Calculated properties

A Ga vacancy with added 2 H (charge -1; 2.3 Å into the amorphous InGaZnO4 from the interface; nearest its centre are Zn at 1.1 Å, O at 2.0 Å and O at 2.0 Å) in a stack of amorphous Al2O3 on amorphous InGaZnO4 was studied in PBEsol on HSE06 geometries (remark: atoms' shifts narrowly missed their lab check; one small model of the interface; includes a wider rearrangement of the stack; an unsure alignment; the passivant doesn't stay bonded at the defect), where its initial-state Ga 2p binding-energy shift caused by the defect (one atom 4.4 Å from the defect's centre) equals 0.66 eV, its initial-state O 1s binding-energy shift caused by the defect (mean over 2 atoms 4.6 Å from the defect's centre) equals 0.11 eV, its initial-state Al 2p binding-energy shift caused by the defect (one atom 4.6 Å from the defect's centre) equals -0.07 eV, its initial-state Zn 2p binding-energy shift caused by the defect (one atom 4.6 Å from the defect's centre) equals 0.40 eV, its initial-state O 1s binding-energy shift caused by the defect (one atom 5.0 Å from the defect's centre) equals 0.27 eV and its initial-state O 1s binding-energy shift caused by the defect (one atom 5.2 Å from the defect's centre) equals 0.35 eV.